Computed values

We ran GGA-PBEsol on the BaZrF₆(110) surface in Cmme, no. 67 (6.3-Å-thick slab) and found that its surface energy σ is 0.30 J m-2.

When the Sc₅Si₃(101) surface in I4/mcm, no. 140 (7.1-Å-thick slab) is calculated with r²SCAN, the surface energy σ is 1.36 J m-2.

When the (100) surface of YZnNiGe2 in I-4m2 (6.0 Å film) is calculated with HSE06 (remark: doubtful: it includes the strain energy of another functional's geometry), the surface energy σ is 1.43 J m-2.

When the (110) surface of SnCdSe2 in P4/mmm (8.7 Å film) is calculated with MACE-MPA-0 (machine-learned potential), the surface energy σ is 0.20 J m-2.

When the RhPt₃(111) surface in Pm3̄m, no. 221 (6.7-Å-thick slab) is calculated with LDA (remark: doubtful: it includes the strain energy of another functional's geometry), the surface energy σ is 2.28 J m-2.

We ran r2SCAN+D3(BJ)-ATM on the Cs₅CuAs₂(101̄0) surface in R3̄m, no. 166 (5.3-Å-thick slab) (remark: doubtful: it includes the strain energy of another functional's geometry) and found that its surface energy σ is 0.28 J m-2.

We ran r2SCAN+SOC on the Mg₃La₃Au₂In(101̄0) surface in P6̄2m, no. 189 (6.5-Å-thick slab) (remark: doubtful: it includes the strain energy of another functional's geometry) and found that its surface energy σ is 1.05 J m-2.

We ran HSE06 on the ZrCoSi(010) surface in P2₁/m, no. 11 (5.7-Å-thick slab) (remark: doubtful: it includes the strain energy of another functional's geometry) and found that its surface energy σ is 2.62 J m-2.

When the ordered In₀.₇₅Ga₀.₂₅N(112̄0) surface in R3̄m, no. 166 (4.8-Å-thick slab) is calculated with GGA-PBEsol, the surface energy σ is 1.77 J m-2.

When the (100) surface of LaY4As5 in C2/m (11.9 Å film) is calculated with MACE-MPA-0 (machine-learned potential), the surface energy σ is 1.51 J m-2.

When the TlMnAsI₆(112̄0) surface in P312, no. 149 (3.7-Å-thick slab) is calculated with GGA-PBEsol, the surface energy σ is 0.13 J m-2.

When the GaAlAsSb(100) surface in Pmm2, no. 25 (10.5-Å-thick slab) is calculated with HSE06, the surface energy σ is 0.65 J m-2.